DFT results

We ran r²SCAN on N diffusion along the coincidence interface of W(001) with TiN(001) (8:9 coincidence cell, rotation angle 45°, TiN strained by -0.2% and -0.2%) (remark: this method missed its lab check; an idealized interface; metastable, as the host can rebuild around the defect) and found that its ΔE_sub of N relative to the most stable N state there is 1.00 eV.

When N diffusion along the (10-12)[1-210] symmetric tilt grain boundary in hcp Ru is calculated with r²SCAN (remark: this method missed its lab check), the ΔE_sub of N relative to the most stable N state there is 1.27 eV and the energy of the N interstitial relative to the lowest-energy N configuration there is 0.00 eV.

When diffusion of N along the Cu(111)–Ru(0001) coincidence boundary (coincidence lattice with 13:12 surface cells, θ = 16.1°, ε(Ru) = -2.7%, -2.7%) is calculated with RPBE (remark: the same calculation in r2SCAN missed its lab check; an idealized interface; metastable, as the host can rebuild around the defect), the ΔE_sub of N relative to the most stable N state there is 0.67 eV.

We ran RPBE on N diffusion along the coincidence interface of Ru(0001) with Ta-terminated WC-type TaN(0001) (16:13 coincidence cell, rotation angle 13.9°, TaN strained by 2.2% and 2.2%) (remark: the same calculation in r2SCAN missed its lab check; an idealized interface) and found that its ΔE_sub of N relative to the most stable N state there is 2.14 eV and its energy of the N interstitial relative to the lowest-energy N configuration there is 0.00 eV.